According to DFT (r2SCAN), Co2 F8 La1 Na1 (I422) has a magnetic moment per atom of 0.50 Bohr magnetons per atom.

According to DFT-PBE, Ca3Mn2Ga2 (Pbcm) has a magnetic moment per atom of 0.94 Bohr magnetons per atom.